DFT results

[an independent-particle absorption spectrum with spin-orbit coupling (r2SCAN, with HSE06's shift)] BiTeSe [C2/m], gap: HSE06, wavelength: 589, thickness: 500: calculated absorption onset offset E_onset − E_g including SOC = 0.03 eV, refractive index at 589 nm including spin-orbit coupling = 4.47, birefringence at 589 nm with SOC = 0.572